{"formula": "SnSiGe2O8", "sg": "P-1", "xc": "r²SCAN", "density [g/cm³]": 6.061, "mean distance to the nearest neighbour [Å]": 1.841, "lattice constant a [Å]": 4.461, "lattice constant b [Å]": 5.293, "lattice constant c [Å]": 5.295, "mean distance from Ge to its 6 nearest neighbours [Å]": 1.901}
{"formula": "Pt6NiPdSi8", "sg": "#6", "xc": "PBE", "density [g/cm³]": 10.83, "mean distance to the nearest neighbour [Å]": 2.414, "lattice constant a [Å]": 5.590, "lattice constant b [Å]": 3.573, "lattice constant c [Å]": 11.97, "β of the conventional cell [°]": 90.14}
{"formula": "SrCaHfGeO6", "sg": "#216", "xc": "PBEsol", "density [g/cm³]": 6.566, "mean distance to the nearest neighbour [Å]": 2.075, "lattice constant a [Å]": 7.831, "mean distance from Sr to its 12 nearest neighbours [Å]": 2.770, "mean distance from Ca to its 12 nearest neighbours [Å]": 2.770}
{"formula": "SnGeCSi2", "sg": "#8", "xc": "r²SCAN", "density [g/cm³]": 4.691, "mean distance to the nearest neighbour [Å]": 2.097, "lattice constant a [Å]": 19.88, "lattice constant b [Å]": 3.448, "lattice constant c [Å]": 5.523, "β of the conventional cell [°]": 104.0}
{"formula": "In5Ga3Al2Sb10", "sg": "#6", "xc": "r²SCAN", "density [g/cm³]": 5.321, "mean distance to the nearest neighbour [Å]": 2.716, "lattice constant a [Å]": 7.779, "lattice constant b [Å]": 4.503, "lattice constant c [Å]": 18.49, "β of the conventional cell [°]": 98.12}
{"formula": "La2Pt3AuSn2Si2", "sg": "#5", "xc": "PBEsol", "density [g/cm³]": 10.74, "mean distance to the nearest neighbour [Å]": 2.670, "lattice constant a [Å]": 6.269, "lattice constant b [Å]": 10.56, "lattice constant c [Å]": 6.331, "β of the conventional cell [°]": 92.73}
{"formula": "Ge9Sn2C", "sg": "#8", "xc": "PBEsol", "density [g/cm³]": 5.611, "mean distance to the nearest neighbour [Å]": 2.310, "lattice constant a [Å]": 6.891, "lattice constant b [Å]": 11.97, "lattice constant c [Å]": 12.97, "β of the conventional cell [°]": 90.86}
{"formula": "Ti2Nb2CN3", "sg": "I4/mmm", "xc": "LDA", "density [g/cm³]": 7.019, "mean distance to the nearest neighbour [Å]": 2.130, "lattice constant a [Å]": 4.304, "lattice constant c [Å]": 8.569, "mean distance from N to its 6 nearest neighbours [Å]": 2.153, "mean distance from C to its 6 nearest neighbours [Å]": 2.137}
{"formula": "HfZrBr4Cl4", "sg": "P2", "xc": "PBE+D3(BJ)", "density [g/cm³]": 4.040, "mean distance to the nearest neighbour [Å]": 2.465, "lattice constant a [Å]": 6.336, "lattice constant b [Å]": 7.654, "lattice constant c [Å]": 6.436, "β of the conventional cell [°]": 105.7}
{"formula": "Ga2Al2As3P", "sg": "#42", "xc": "PBE", "density [g/cm³]": 4.075, "mean distance to the nearest neighbour [Å]": 2.428, "lattice constant a [Å]": 8.033, "lattice constant b [Å]": 8.034, "lattice constant c [Å]": 11.35, "mean distance from P to its 4 nearest neighbours [Å]": 2.402}
{"formula": "SiGe3O8", "sg": "#5", "xc": "r²SCAN", "density [g/cm³]": 3.562, "mean distance to the nearest neighbour [Å]": 1.691, "lattice constant a [Å]": 7.050, "lattice constant b [Å]": 7.043, "lattice constant c [Å]": 7.022, "β of the conventional cell [°]": 90.03}
{"formula": "CdSnSi2O7", "sg": "#5", "xc": "r²SCAN", "density [g/cm³]": 5.032, "mean distance to the nearest neighbour [Å]": 1.716, "lattice constant a [Å]": 6.790, "lattice constant b [Å]": 8.519, "lattice constant c [Å]": 4.663, "β of the conventional cell [°]": 102.3}
{"formula": "MgHgIn4S8", "sg": "#216", "xc": "PBEsol", "density [g/cm³]": 4.935, "mean distance to the nearest neighbour [Å]": 2.535, "lattice constant a [Å]": 10.82, "mean distance from Hg to its 4 nearest neighbours [Å]": 2.526, "mean distance from Mg to its 4 nearest neighbours [Å]": 2.481}
{"formula": "RbW2O6", "sg": "Fd-3m", "xc": "LDA", "density [g/cm³]": 6.758, "mean distance to the nearest neighbour [Å]": 2.063, "lattice constant a [Å]": 10.26, "mean distance from Rb to its 6 nearest neighbours [Å]": 3.220}
{"formula": "Nb2TiMoS8", "sg": "#6", "xc": "r²SCAN", "density [g/cm³]": 4.246, "mean distance to the nearest neighbour [Å]": 2.397, "lattice constant a [Å]": 6.157, "lattice constant b [Å]": 3.341, "lattice constant c [Å]": 11.14, "β of the conventional cell [°]": 90.60}
{"formula": "HfTiTa2O8", "sg": "#139", "xc": "PBEsol", "density [g/cm³]": 9.855, "mean distance to the nearest neighbour [Å]": 2.128, "lattice constant a [Å]": 4.944, "lattice constant c [Å]": 9.873, "mean distance from Hf to its 8 nearest neighbours [Å]": 2.161, "mean distance from Ti to its 8 nearest neighbours [Å]": 2.156}